Relaxed structures from a DFT study of these cases:
- the reaction Al(dmae)2* + F* + Hdmae(g) → Al(dmae)3* + HF(g) (dmae = 2-dimethylaminoethoxide) at the added Al atom (originally bonded to 5 F) on α-AlF3(01-12) with one added AlF3 unit
- the reaction Al(dmae)3* → Al(dmae)3(g) (dmae = 2-dimethylaminoethoxide) at the added Al atom (originally bonded to 5 F) on α-AlF3(01-12) with one added AlF3 unit
- the reaction Al* + 3 F* → AlF3(g) at the added Al atom (originally bonded to 5 F) on α-AlF3(01-12) with one added AlF3 unit
- the reaction Al* + 3 F* + 3 Hdmae(g) → Al(dmae)3(g) + 3 HF(g) (dmae = 2-dimethylaminoethoxide) at the added Al atom (originally bonded to 5 F) on α-AlF3(01-12) with one added AlF3 unit
- the etch reaction AlF3(s) + 3 Hdmae(g) → Al(dmae)3(g) + 3 HF(g) (dmae = 2-dimethylaminoethoxide) of bulk AlF3 (R-3c)
- the added Al atom (originally bonded to 5 F) carrying 2 dmae (the surface has 2 F fewer; dmae = 2-dimethylaminoethoxide) on α-AlF3(01-12) with one added AlF3 unit
- the added Al atom (originally bonded to 5 F) carrying 3 dmae (the surface has 3 F fewer; dmae = 2-dimethylaminoethoxide) on α-AlF3(01-12) with one added AlF3 unit

They can include metastable forms and reference structures, such as a clean host or a free molecule. Learned potentials proposed many of the starting structures, and made any amorphous part.

A slab (Al49C12F144H30N3O3), relaxed in r2SCAN+rVV10 with the first 56 atoms held:
241
Lattice="13.872 0 0 0.5614 13.8607 0 0 0 32.5" pbc="T T F"
F 6.68 0.451 6
F 13.616 0.451 6.001
F 3.353 3.916 6
F 10.285 3.914 6.001
F 6.958 7.379 6.001
F 13.898 7.383 6
F 3.633 10.847 6
F 10.57 10.849 6.001
F 1.965 0.369 7.363
F 8.901 0.369 7.363
F 3.991 1.794 7.396
F 10.927 1.794 7.397
F 5.574 3.834 7.363
F 12.509 3.834 7.362
F 0.663 5.26 7.395
F 7.6 5.259 7.396
F 2.246 7.3 7.363
F 9.181 7.299 7.362
F 4.272 8.725 7.396
F 11.207 8.725 7.395
F 5.854 10.765 7.363
F 12.791 10.765 7.363
F 0.944 12.19 7.396
F 7.88 12.19 7.396
Al 0.153 0.141 7.579
Al 7.089 0.141 7.579
Al 3.762 3.606 7.579
Al 10.697 3.606 7.58
Al 0.434 7.072 7.579
Al 7.37 7.071 7.579
Al 4.042 10.536 7.579
Al 10.978 10.537 7.579
Al 3.605 0.18 7.966
Al 10.541 0.18 7.967
Al 0.277 3.646 7.966
Al 7.214 3.645 7.967
Al 3.886 7.111 7.966
Al 10.822 7.111 7.965
Al 0.559 10.576 7.966
Al 7.494 10.576 7.966
F 6.93 1.913 8.076
F 13.866 1.913 8.076
F 2.002 3.298 8.083
F 8.938 3.297 8.086
F 3.603 5.378 8.076
F 10.539 5.378 8.075
F 5.611 6.763 8.085
F 12.546 6.763 8.082
F 7.211 8.843 8.075
F 14.147 8.843 8.077
F 2.283 10.227 8.084
F 9.219 10.228 8.083
F 3.883 12.308 8.076
F 10.819 12.308 8.077
F 5.891 13.693 8.084
F 12.827 13.693 8.084
F 4.111 3.342 9.44
F 11.043 3.342 9.412
F 7.753 6.794 9.403
F 4.42 10.252 9.411
F 11.354 10.273 9.428
F 0.779 6.859 9.468
F 1.069 13.771 9.462
F 8.015 13.757 9.475
F 3.332 0.617 9.611
F 10.271 0.605 9.625
F 6.928 4.052 9.618
F 13.858 4.054 9.599
F 3.554 7.534 9.607
F 10.528 7.554 9.612
F 14.105 10.944 9.625
F 7.169 11.006 9.61
F 5.72 7.522 10.84
F 4.572 12.383 10.84
F 9.071 4.088 10.921
F 4.282 5.471 10.865
F 11.197 5.493 10.878
F 7.872 8.945 10.853
F 2.398 10.971 10.863
F 9.338 10.997 10.867
F 11.523 12.411 10.898
F 5.495 0.597 10.974
F 12.413 0.618 10.984
F 0.679 2.01 11.014
F 7.642 2 10.968
F 2.119 4.05 10.995
F 12.671 7.58 10.992
F 0.943 8.93 11.026
Al 10.805 3.741 11.132
Al 7.469 7.202 11.102
Al 4.15 10.658 11.121
Al 11.088 10.682 11.142
Al 0.293 0.257 11.236
Al 3.895 3.726 11.18
Al 3.764 0.257 11.324
Al 7.242 0.262 11.255
Al 0.373 3.758 11.315
Al 0.547 7.2 11.257
Al 4.008 7.193 11.329
Al 10.944 7.227 11.34
Al 7.622 10.67 11.334
Al 10.697 0.283 11.367
Al 7.354 3.737 11.353
Al 0.682 10.667 11.365
F 12.497 3.375 11.495
F 13.959 5.512 11.529
F 3.502 2.014 11.63
F 10.399 2.045 11.631
F 5.626 3.378 11.577
F 7.083 5.509 11.594
F 2.278 6.838 11.607
F 9.185 6.892 11.583
F 3.766 8.962 11.599
F 10.672 8.99 11.621
F 5.868 10.333 11.608
F 12.793 10.347 11.644
F 7.383 12.41 11.649
F 14.3 12.407 11.589
F 2.587 13.762 11.571
F 9.532 13.764 11.61
F 7.139 7.674 12.821
F 3.758 4.21 12.894
F 10.652 4.207 12.913
F 3.801 11.104 12.868
F 10.737 11.165 12.887
F 0.089 0.522 13.007
F 7.085 0.618 13.039
F 4.702 13.727 13.009
F 11.05 0.003 13.108
F 7.761 3.53 13.071
F 0.432 3.701 13.059
F 11.286 6.947 13.055
F 4.369 6.981 13.062
F 0.376 7.457 13.077
F 8.03 10.377 13.061
F 1.081 10.469 13.097
F 2.23 0.675 14.321
F 4.393 2.057 14.261
F 9.29 7.64 14.312
F 5.961 11.027 14.296
F 11.24 2.164 14.4
F 7.948 5.612 14.39
Al 7.568 7.321 14.446
F 11.445 9.112 14.424
F 12.9 11.093 14.411
F 2.255 3.272 14.48
F 5.731 4.153 14.49
F 4.529 9.051 14.504
Al 4.222 10.785 14.506
Al 11.15 10.843 14.527
F 9.118 0.643 14.627
Al 3.989 3.786 14.618
Al 10.915 3.89 14.588
F 1.317 12.502 14.619
F 8.182 12.466 14.582
F 0.894 5.51 14.749
F 2.39 7.577 14.66
Al 0.493 0.397 14.806
Al 3.929 0.359 14.762
F 13.894 2.101 14.797
Al 11.009 7.36 14.841
Al 7.373 0.375 14.858
Al 10.899 0.407 14.911
Al 0.563 3.766 14.851
Al 7.482 3.894 14.874
Al 0.64 7.283 14.912
Al 4.169 7.257 14.895
Al 7.7 10.735 14.858
Al 0.788 10.79 14.9
F 6.202 13.839 14.949
F 7.126 2.135 15.033
F 3.721 5.507 15.024
F 5.967 6.91 14.991
F 12.753 6.996 15.041
F 12.641 0.004 15.125
F 9.296 3.515 15.124
F 12.617 4.146 15.053
F 10.656 5.565 15.093
F 7.395 8.94 15.072
F 0.393 9.034 15.06
F 2.61 10.441 15.15
F 9.525 10.475 15.156
F 4.112 12.431 15.157
F 11.053 12.462 15.209
F 3.698 3.393 16.352
F 10.662 7.755 16.438
F 7.181 10.955 16.45
O 1.146 0.776 16.533
O 3.767 0.891 16.523
F 10.759 0.874 16.534
F 7.282 4.324 16.487
F 14.306 11.066 16.531
H 5.52 1.996 16.644
O 1.102 3.57 16.581
F 4.157 7.548 16.553
Al 2.359 2.159 16.933
N 7.363 0.305 16.986
H 2.431 5.747 17.04
N 0.757 7.065 17.034
H 6.166 12.983 17.123
C 5.005 1.235 17.223
H 2.51 8.258 17.222
H 8.49 12.121 17.179
H 9.831 13.311 17.246
H 8.894 1.733 17.258
H 12.625 6.352 17.312
H 0.966 9.157 17.331
H 1.377 12.747 17.331
H 7.269 2.418 17.399
H 12.826 8.087 17.435
C 5.965 0.07 17.516
C 8.807 13.092 17.531
H 12.669 0.324 17.627
C 7.884 1.555 17.619
C 0.749 4.499 17.62
H 13.537 4.621 17.608
C 1.484 5.845 17.571
C 1.492 8.245 17.593
C 13.287 7.132 17.67
C 1.448 13.776 17.681
H 4.7 1.698 18.158
H 11.749 2.288 18.16
C 13.468 0.303 18.369
H 2.303 13.853 18.357
F 2.591 2.317 18.574
H 0.999 4.013 18.562
H 1.733 6.099 18.606
H 8.743 13.107 18.623
H 6.631 13.813 18.6
H 7.918 1.403 18.702
H 1.513 8.157 18.683
H 13.402 7.047 18.756
N 13.533 1.609 19.014
C 12.215 2.205 19.142
H 13.772 13.364 19.09
H 12.305 3.199 19.586
H 11.539 1.611 19.785
H 1.293 1.084 20.224
C 0.303 1.526 20.315
H 0.431 2.528 20.73
H 13.579 0.928 21.028

A slab (Al49C12F144H30N3O3), relaxed in r2SCAN+rVV10 with the first 56 atoms held:
241
Lattice="13.872 0 0 0.5614 13.8607 0 0 0 32.5" pbc="T T F"
F 6.68 0.451 6
F 13.616 0.451 6.001
F 3.353 3.916 6
F 10.285 3.914 6.001
F 6.958 7.379 6.001
F 13.898 7.383 6
F 3.633 10.847 6
F 10.57 10.849 6.001
F 1.965 0.369 7.363
F 8.901 0.369 7.363
F 3.991 1.794 7.396
F 10.927 1.794 7.397
F 5.574 3.834 7.363
F 12.509 3.834 7.362
F 0.663 5.26 7.395
F 7.6 5.259 7.396
F 2.246 7.3 7.363
F 9.181 7.299 7.362
F 4.272 8.725 7.396
F 11.207 8.725 7.395
F 5.854 10.765 7.363
F 12.791 10.765 7.363
F 0.944 12.19 7.396
F 7.88 12.19 7.396
Al 0.153 0.141 7.579
Al 7.089 0.141 7.579
Al 3.762 3.606 7.579
Al 10.697 3.606 7.58
Al 0.434 7.072 7.579
Al 7.37 7.071 7.579
Al 4.042 10.536 7.579
Al 10.978 10.537 7.579
Al 3.605 0.18 7.966
Al 10.541 0.18 7.967
Al 0.277 3.646 7.966
Al 7.214 3.645 7.967
Al 3.886 7.111 7.966
Al 10.822 7.111 7.965
Al 0.559 10.576 7.966
Al 7.494 10.576 7.966
F 6.93 1.913 8.076
F 13.866 1.913 8.076
F 2.002 3.298 8.083
F 8.938 3.297 8.086
F 3.603 5.378 8.076
F 10.539 5.378 8.075
F 5.611 6.763 8.085
F 12.546 6.763 8.082
F 7.211 8.843 8.075
F 14.147 8.843 8.077
F 2.283 10.227 8.084
F 9.219 10.228 8.083
F 3.883 12.308 8.076
F 10.819 12.308 8.077
F 5.891 13.693 8.084
F 12.827 13.693 8.084
F 4.111 3.342 9.44
F 11.043 3.343 9.412
F 7.753 6.794 9.403
F 4.42 10.252 9.412
F 11.353 10.273 9.428
F 0.779 6.859 9.469
F 1.069 13.771 9.462
F 8.015 13.757 9.475
F 3.332 0.617 9.61
F 10.271 0.605 9.624
F 6.927 4.052 9.618
F 13.858 4.054 9.6
F 3.554 7.534 9.607
F 10.527 7.554 9.612
F 14.105 10.944 9.625
F 7.169 11.006 9.61
F 5.72 7.522 10.84
F 4.572 12.383 10.839
F 9.07 4.088 10.92
F 4.282 5.471 10.865
F 11.196 5.493 10.877
F 7.872 8.945 10.853
F 2.397 10.971 10.863
F 9.337 10.997 10.866
F 11.522 12.411 10.897
F 5.494 0.597 10.973
F 12.413 0.618 10.984
F 0.679 2.01 11.014
F 7.642 2 10.968
F 2.119 4.05 10.994
F 12.67 7.579 10.991
F 0.942 8.93 11.026
Al 10.805 3.741 11.131
Al 7.469 7.203 11.102
Al 4.15 10.658 11.121
Al 11.088 10.682 11.142
Al 0.293 0.257 11.236
Al 3.894 3.726 11.18
Al 3.764 0.257 11.324
Al 7.241 0.262 11.255
Al 0.373 3.758 11.316
Al 0.547 7.2 11.258
Al 4.008 7.193 11.329
Al 10.944 7.226 11.339
Al 7.622 10.67 11.334
Al 10.697 0.283 11.367
Al 7.354 3.737 11.353
Al 0.682 10.667 11.365
F 12.496 3.376 11.495
F 13.958 5.512 11.529
F 3.501 2.014 11.629
F 10.399 2.045 11.63
F 5.626 3.378 11.577
F 7.083 5.509 11.594
F 2.278 6.837 11.607
F 9.184 6.892 11.582
F 3.766 8.962 11.599
F 10.671 8.99 11.621
F 5.868 10.333 11.607
F 12.792 10.347 11.643
F 7.382 12.41 11.648
F 14.3 12.407 11.588
F 2.587 13.762 11.57
F 9.532 13.764 11.609
F 7.138 7.673 12.821
F 3.757 4.21 12.894
F 10.65 4.207 12.913
F 3.801 11.104 12.868
F 10.737 11.164 12.887
F 0.09 0.522 13.007
F 7.085 0.618 13.039
F 4.702 13.727 13.01
F 11.049 0.003 13.108
F 7.761 3.53 13.071
F 0.433 3.701 13.059
F 11.286 6.947 13.055
F 4.369 6.98 13.062
F 0.375 7.457 13.077
F 8.03 10.377 13.061
F 1.081 10.468 13.097
F 2.23 0.675 14.321
F 4.394 2.058 14.26
F 9.289 7.64 14.312
F 5.961 11.027 14.296
F 11.241 2.164 14.398
F 7.948 5.612 14.391
Al 7.568 7.321 14.446
F 11.445 9.112 14.423
F 12.9 11.093 14.411
F 2.255 3.271 14.481
F 5.732 4.154 14.49
F 4.529 9.05 14.504
Al 4.222 10.785 14.507
Al 11.15 10.842 14.526
F 9.117 0.643 14.626
Al 3.989 3.786 14.618
Al 10.915 3.89 14.588
F 1.317 12.502 14.618
F 8.182 12.466 14.582
F 0.894 5.51 14.749
F 2.39 7.576 14.659
Al 0.492 0.397 14.806
Al 3.929 0.358 14.762
F 13.895 2.1 14.797
Al 11.008 7.36 14.84
Al 7.373 0.374 14.858
Al 10.898 0.406 14.91
Al 0.563 3.766 14.852
Al 7.482 3.893 14.874
Al 0.64 7.282 14.911
Al 4.169 7.257 14.895
Al 7.701 10.735 14.859
Al 0.789 10.789 14.9
F 6.202 13.839 14.948
F 7.126 2.135 15.032
F 3.72 5.507 15.024
F 5.967 6.91 14.991
F 12.752 6.996 15.04
F 12.64 0.004 15.123
F 9.296 3.514 15.124
F 12.616 4.146 15.053
F 10.655 5.564 15.092
F 7.394 8.94 15.071
F 0.393 9.033 15.06
F 2.61 10.44 15.15
F 9.525 10.474 15.155
F 4.112 12.431 15.156
F 11.052 12.462 15.208
F 3.699 3.394 16.353
F 10.661 7.755 16.438
O 1.145 0.776 16.534
O 3.767 0.892 16.521
F 10.758 0.875 16.532
F 7.283 4.323 16.488
F 7.181 10.955 16.45
F 14.307 11.067 16.531
H 5.52 1.996 16.644
O 1.102 3.57 16.582
F 4.155 7.55 16.553
Al 2.359 2.159 16.931
N 7.363 0.305 16.986
H 2.431 5.747 17.045
N 0.756 7.063 17.035
H 6.167 12.983 17.122
C 5.005 1.235 17.223
H 2.507 8.258 17.224
H 8.493 12.121 17.176
H 8.895 1.731 17.261
H 12.624 6.348 17.309
H 0.962 9.155 17.333
H 1.384 12.747 17.336
H 9.832 13.314 17.25
H 7.271 2.418 17.398
H 12.823 8.083 17.431
C 5.965 0.07 17.516
C 8.807 13.092 17.532
H 12.668 0.312 17.623
C 7.884 1.555 17.62
C 0.749 4.497 17.622
H 13.537 4.617 17.612
C 1.482 5.844 17.573
C 1.488 8.244 17.595
C 13.284 7.128 17.668
C 1.448 13.777 17.684
H 4.7 1.698 18.158
H 11.723 2.274 18.166
H 1.74 0.001 18.361
C 13.465 0.299 18.367
F 2.59 2.317 18.573
H 1.002 4.011 18.563
H 1.727 6.097 18.61
H 8.739 13.103 18.624
H 6.631 13.813 18.6
H 7.916 1.403 18.703
H 1.51 8.154 18.685
H 13.397 7.044 18.754
N 13.518 1.606 19.011
C 12.189 2.179 19.147
H 13.773 13.358 19.089
H 12.262 3.166 19.611
H 11.522 1.561 19.776
H 1.29 1.106 20.214
C 0.295 1.535 20.308
H 0.411 2.54 20.718
H 13.583 0.932 21.027

A slab (Al49C12F144H30N3O3), relaxed in r2SCAN+rVV10 with the first 56 atoms held:
241
Lattice="13.872 0 0 0.5614 13.8607 0 0 0 32.5" pbc="T T F"
F 6.68 0.451 6
F 13.616 0.451 6.001
F 3.353 3.916 6
F 10.285 3.914 6.001
F 6.958 7.379 6.001
F 13.898 7.383 6
F 3.633 10.847 6
F 10.57 10.849 6.001
F 1.965 0.369 7.363
F 8.901 0.369 7.363
F 3.991 1.794 7.396
F 10.927 1.794 7.397
F 5.574 3.834 7.363
F 12.509 3.834 7.362
F 0.663 5.26 7.395
F 7.6 5.259 7.396
F 2.246 7.3 7.363
F 9.181 7.299 7.362
F 4.272 8.725 7.396
F 11.207 8.725 7.395
F 5.854 10.765 7.363
F 12.791 10.765 7.363
F 0.944 12.19 7.396
F 7.88 12.19 7.396
Al 0.153 0.141 7.579
Al 7.089 0.141 7.579
Al 3.762 3.606 7.579
Al 10.697 3.606 7.58
Al 0.434 7.072 7.579
Al 7.37 7.071 7.579
Al 4.042 10.536 7.579
Al 10.978 10.537 7.579
Al 3.605 0.18 7.966
Al 10.541 0.18 7.967
Al 0.277 3.646 7.966
Al 7.214 3.645 7.967
Al 3.886 7.111 7.966
Al 10.822 7.111 7.965
Al 0.559 10.576 7.966
Al 7.494 10.576 7.966
F 6.93 1.913 8.076
F 13.866 1.913 8.076
F 2.002 3.298 8.083
F 8.938 3.297 8.086
F 3.603 5.378 8.076
F 10.539 5.378 8.075
F 5.611 6.763 8.085
F 12.546 6.763 8.082
F 7.211 8.843 8.075
F 14.147 8.843 8.077
F 2.283 10.227 8.084
F 9.219 10.228 8.083
F 3.883 12.308 8.076
F 10.819 12.308 8.077
F 5.891 13.693 8.084
F 12.827 13.693 8.084
F 4.11 3.343 9.442
F 11.041 3.343 9.413
F 7.752 6.795 9.404
F 4.421 10.251 9.41
F 11.353 10.273 9.427
F 0.779 6.855 9.466
F 1.07 13.769 9.461
F 8.015 13.758 9.476
F 3.334 0.62 9.61
F 10.277 0.602 9.627
F 6.93 4.052 9.619
F 13.86 4.055 9.6
F 3.553 7.535 9.607
F 10.526 7.552 9.612
F 14.102 10.948 9.622
F 7.167 11.007 9.61
F 5.719 7.523 10.841
F 4.573 12.384 10.838
F 9.071 4.088 10.927
F 4.281 5.472 10.865
F 11.195 5.491 10.882
F 7.87 8.946 10.854
F 2.397 10.97 10.855
F 9.335 10.997 10.862
F 11.525 12.409 10.903
F 5.497 0.599 10.979
F 12.415 0.615 10.991
F 0.681 2.009 11.008
F 7.644 2.001 10.971
F 2.119 4.05 10.999
F 12.669 7.577 10.99
F 0.94 8.927 11.015
Al 10.805 3.739 11.134
Al 7.468 7.203 11.103
Al 4.149 10.659 11.119
Al 11.086 10.681 11.141
Al 0.296 0.255 11.234
Al 3.895 3.728 11.182
Al 3.766 0.259 11.321
Al 7.245 0.263 11.258
Al 0.373 3.756 11.316
Al 0.546 7.198 11.254
Al 4.007 7.194 11.329
Al 10.943 7.226 11.34
Al 7.62 10.671 11.334
Al 10.699 0.281 11.376
Al 7.353 3.738 11.356
Al 0.681 10.665 11.358
F 12.497 3.372 11.492
F 13.959 5.51 11.529
F 3.501 2.014 11.63
F 10.399 2.044 11.633
F 5.626 3.378 11.576
F 7.081 5.509 11.594
F 2.277 6.839 11.606
F 9.182 6.893 11.583
F 3.765 8.963 11.598
F 10.67 8.99 11.62
F 5.866 10.335 11.607
F 12.792 10.345 11.639
F 7.382 12.411 11.65
F 14.304 12.405 11.591
F 2.59 13.761 11.569
F 9.534 13.761 11.61
F 7.137 7.674 12.822
F 3.761 4.214 12.897
F 10.657 4.201 12.918
F 3.795 11.107 12.865
F 10.723 11.162 12.884
F 0.1 0.528 13.002
F 7.1 0.62 13.044
F 4.701 13.728 13.008
F 11.043 0.006 13.121
F 7.754 3.532 13.075
F 0.428 3.697 13.061
F 11.281 6.949 13.056
F 4.369 6.981 13.062
F 0.372 7.456 13.072
F 8.026 10.378 13.061
F 1.092 10.453 13.084
F 4.399 2.065 14.249
F 2.237 0.689 14.34
F 9.287 7.641 14.317
F 5.957 11.026 14.292
F 11.24 2.161 14.418
F 7.943 5.614 14.395
Al 7.565 7.323 14.448
F 11.443 9.112 14.433
F 12.895 11.093 14.351
F 2.255 3.279 14.481
F 5.729 4.159 14.501
F 4.52 9.054 14.5
Al 4.215 10.789 14.503
Al 11.148 10.843 14.521
Al 3.988 3.787 14.623
Al 10.914 3.886 14.594
F 1.326 12.496 14.579
F 8.184 12.468 14.583
F 9.127 0.643 14.664
F 2.387 7.574 14.651
Al 0.5 0.388 14.798
Al 3.944 0.364 14.754
F 13.896 2.093 14.798
F 0.89 5.507 14.752
Al 11.005 7.359 14.844
Al 7.379 0.378 14.866
Al 10.912 0.403 14.939
Al 0.56 3.76 14.855
Al 7.479 3.895 14.88
Al 0.636 7.283 14.903
Al 4.165 7.26 14.894
Al 7.697 10.739 14.858
Al 0.773 10.794 14.875
F 6.21 13.841 14.947
F 7.119 2.137 15.04
F 3.721 5.509 15.029
F 5.963 6.916 14.995
F 12.75 6.996 15.036
F 0.39 9.036 15.05
F 9.291 3.515 15.123
F 12.616 4.144 15.057
F 10.654 5.563 15.093
F 7.392 8.943 15.073
F 13.216 13.853 15.117
F 2.602 10.449 15.158
F 9.521 10.476 15.154
F 4.116 12.435 15.152
F 11.065 12.453 15.221
F 3.687 3.391 16.364
F 10.662 7.748 16.443
F 7.169 10.959 16.448
O 1.143 0.737 16.538
O 3.783 0.904 16.498
F 7.283 4.327 16.494
F 14.24 11.094 16.487
F 10.808 0.857 16.566
O 1.088 3.547 16.59
F 4.146 7.559 16.551
H 5.502 2.037 16.756
Al 2.375 2.114 16.927
N 7.363 0.307 16.985
H 2.439 5.757 16.982
N 0.76 7.07 17.018
H 6.171 12.981 17.129
H 2.493 8.294 17.199
H 8.498 12.123 17.163
H 2.337 12.185 17.249
H 9.834 13.319 17.249
C 4.988 1.223 17.262
H 8.906 1.72 17.261
H 12.636 6.333 17.296
H 0.934 9.164 17.327
H 7.287 2.421 17.397
H 12.819 8.067 17.437
H 14.061 13.504 17.419
C 5.968 0.068 17.522
C 1.508 5.854 17.538
C 8.808 13.092 17.525
C 7.893 1.554 17.618
C 0.779 4.503 17.621
H 13.568 4.627 17.649
C 1.479 8.26 17.579
C 0.606 0.035 17.699
C 13.291 7.115 17.661
H 4.402 11.601 17.953
C 2.04 12.738 18.141
H 4.635 1.603 18.219
H 0.462 0.765 18.497
F 2.453 2.302 18.58
H 1.076 4.043 18.562
H 1.785 6.112 18.564
H 8.737 13.097 18.617
H 6.645 13.805 18.603
H 7.924 1.401 18.701
H 13.411 7.02 18.745
H 1.512 8.165 18.669
H 1.398 12.05 18.725
N 3.244 13.082 18.885
C 4.098 11.909 18.956
H 3.595 11.05 19.438
H 4.998 12.134 19.53
H 1.762 0.587 20.185
C 2.931 13.546 20.226
H 3.856 13.798 20.748
H 2.398 12.778 20.815

A slab (Al49C12F144H30N3O3), relaxed in r2SCAN+rVV10 with the first 56 atoms held:
241
Lattice="13.872 0 0 0.5614 13.8607 0 0 0 32.5" pbc="T T F"
F 6.68 0.451 6
F 13.616 0.451 6.001
F 3.353 3.916 6
F 10.285 3.914 6.001
F 6.958 7.379 6.001
F 13.898 7.383 6
F 3.633 10.847 6
F 10.57 10.849 6.001
F 1.965 0.369 7.363
F 8.901 0.369 7.363
F 3.991 1.794 7.396
F 10.927 1.794 7.397
F 5.574 3.834 7.363
F 12.509 3.834 7.362
F 0.663 5.26 7.395
F 7.6 5.259 7.396
F 2.246 7.3 7.363
F 9.181 7.299 7.362
F 4.272 8.725 7.396
F 11.207 8.725 7.395
F 5.854 10.765 7.363
F 12.791 10.765 7.363
F 0.944 12.19 7.396
F 7.88 12.19 7.396
Al 0.153 0.141 7.579
Al 7.089 0.141 7.579
Al 3.762 3.606 7.579
Al 10.697 3.606 7.58
Al 0.434 7.072 7.579
Al 7.37 7.071 7.579
Al 4.042 10.536 7.579
Al 10.978 10.537 7.579
Al 3.605 0.18 7.966
Al 10.541 0.18 7.967
Al 0.277 3.646 7.966
Al 7.214 3.645 7.967
Al 3.886 7.111 7.966
Al 10.822 7.111 7.965
Al 0.559 10.576 7.966
Al 7.494 10.576 7.966
F 6.93 1.913 8.076
F 13.866 1.913 8.076
F 2.002 3.298 8.083
F 8.938 3.297 8.086
F 3.603 5.378 8.076
F 10.539 5.378 8.075
F 5.611 6.763 8.085
F 12.546 6.763 8.082
F 7.211 8.843 8.075
F 14.147 8.843 8.077
F 2.283 10.227 8.084
F 9.219 10.228 8.083
F 3.883 12.308 8.076
F 10.819 12.308 8.077
F 5.891 13.693 8.084
F 12.827 13.693 8.084
F 4.11 3.341 9.439
F 11.042 3.342 9.411
F 7.753 6.794 9.403
F 4.42 10.252 9.412
F 11.354 10.274 9.428
F 0.779 6.86 9.468
F 1.069 13.773 9.463
F 8.015 13.756 9.475
F 3.33 0.616 9.611
F 10.271 0.605 9.625
F 6.929 4.053 9.618
F 13.861 4.052 9.6
F 3.554 7.536 9.606
F 10.527 7.554 9.612
F 14.106 10.942 9.625
F 7.169 11.006 9.61
F 5.721 7.522 10.839
F 4.571 12.383 10.841
F 9.071 4.089 10.921
F 4.282 5.471 10.86
F 11.197 5.493 10.877
F 7.872 8.945 10.853
F 2.397 10.971 10.865
F 9.338 10.997 10.867
F 11.522 12.411 10.898
F 5.493 0.595 10.973
F 12.413 0.62 10.985
F 0.679 2.01 11.022
F 7.642 2 10.966
F 2.118 4.049 10.999
F 12.671 7.581 10.991
F 0.943 8.931 11.032
Al 10.804 3.741 11.131
Al 7.469 7.202 11.102
Al 4.15 10.657 11.122
Al 11.088 10.682 11.142
Al 0.292 0.257 11.238
Al 3.896 3.726 11.178
Al 3.763 0.257 11.325
Al 7.241 0.262 11.254
Al 0.371 3.758 11.318
Al 0.548 7.199 11.257
Al 4.009 7.193 11.327
Al 10.945 7.227 11.339
Al 7.622 10.669 11.334
Al 10.697 0.284 11.368
Al 7.354 3.736 11.353
Al 0.682 10.668 11.367
F 12.495 3.373 11.49
F 13.957 5.512 11.525
F 3.501 2.014 11.63
F 10.397 2.045 11.631
F 5.627 3.376 11.573
F 7.083 5.508 11.594
F 2.278 6.837 11.606
F 9.185 6.892 11.582
F 3.766 8.962 11.599
F 10.672 8.991 11.621
F 5.868 10.334 11.608
F 12.792 10.348 11.645
F 7.383 12.409 11.648
F 14.298 12.408 11.588
F 2.585 13.763 11.574
F 9.531 13.765 11.613
F 7.139 7.674 12.82
F 3.765 4.213 12.889
F 10.656 4.21 12.913
F 3.8 11.104 12.869
F 10.736 11.165 12.888
F 0.087 0.518 13.014
F 7.076 0.618 13.036
F 4.695 13.726 13.012
F 11.057 0.001 13.108
F 7.762 3.528 13.069
F 0.417 3.706 13.062
F 11.287 6.949 13.055
F 4.371 6.981 13.06
F 0.376 7.45 13.076
F 8.029 10.376 13.061
F 1.082 10.479 13.101
F 2.227 0.674 14.333
F 4.388 2.053 14.259
F 9.29 7.64 14.314
F 5.96 11.027 14.297
F 11.244 2.165 14.39
F 7.949 5.611 14.387
Al 7.569 7.32 14.446
F 11.445 9.113 14.425
F 12.899 11.096 14.412
F 2.252 3.283 14.466
F 5.733 4.149 14.486
F 4.528 9.05 14.502
Al 4.221 10.784 14.507
Al 11.149 10.844 14.527
F 9.113 0.64 14.603
Al 3.99 3.786 14.612
Al 10.917 3.89 14.588
F 1.308 12.507 14.645
F 8.179 12.465 14.58
F 2.391 7.575 14.658
Al 0.489 0.405 14.812
Al 3.927 0.36 14.766
F 13.899 2.104 14.803
F 0.895 5.509 14.755
Al 11.009 7.36 14.841
Al 7.372 0.374 14.853
Al 10.893 0.411 14.907
Al 0.566 3.767 14.855
Al 7.484 3.892 14.872
Al 0.641 7.281 14.911
Al 4.17 7.256 14.894
Al 7.7 10.734 14.858
Al 0.785 10.787 14.907
F 6.2 13.84 14.949
F 7.128 2.134 15.032
F 3.724 5.507 15.02
F 5.968 6.909 14.99
F 12.753 6.995 15.04
F 12.638 0.02 15.146
F 9.297 3.513 15.12
F 12.618 4.145 15.063
F 10.656 5.565 15.092
F 7.394 8.939 15.071
F 0.393 9.029 15.05
F 2.609 10.443 15.154
F 9.524 10.476 15.156
F 4.111 12.431 15.161
F 11.052 12.465 15.208
F 3.704 3.388 16.334
F 10.663 7.755 16.439
O 3.761 0.884 16.536
F 10.724 0.887 16.521
F 7.284 4.323 16.485
F 7.181 10.954 16.45
F 14.294 11.033 16.539
O 1.129 0.782 16.562
H 5.522 1.979 16.623
O 1.105 3.56 16.587
F 4.157 7.55 16.551
N 7.365 0.3 16.984
Al 2.366 2.163 16.962
H 2.433 5.742 17.032
N 0.759 7.06 17.033
H 6.169 12.974 17.112
C 5.011 1.228 17.219
H 2.508 8.258 17.222
H 8.507 12.119 17.166
H 8.887 1.736 17.264
H 12.627 6.343 17.307
H 0.961 9.152 17.332
H 14.361 13.155 17.31
H 9.837 13.321 17.256
H 7.257 2.411 17.402
H 12.826 8.078 17.437
H 2.208 12.816 17.431
C 5.967 0.06 17.511
C 8.812 13.089 17.529
C 1.453 13.6 17.547
C 7.877 1.552 17.621
C 0.756 4.494 17.626
H 13.544 4.614 17.618
C 1.489 5.841 17.568
C 1.49 8.241 17.594
C 13.288 7.122 17.669
H 12.414 0.913 17.917
H 4.722 1.706 18.151
F 2.707 2.445 18.571
H 1.016 4.014 18.568
H 1.745 6.096 18.601
H 8.737 13.095 18.621
H 6.631 13.798 18.594
H 7.909 1.397 18.704
H 1.513 8.151 18.684
H 13.402 7.034 18.754
C 12.585 1.212 18.946
C 0.912 0.231 18.981
H 12.039 2.143 19.112
N 0.125 1.431 19.198
H 1.935 0.444 19.296
H 12.152 0.441 19.611
H 1.116 13.241 19.597
C 0.344 1.942 20.538
H 1.404 2.152 20.68
H 13.655 2.869 20.671
H 13.885 1.233 21.319
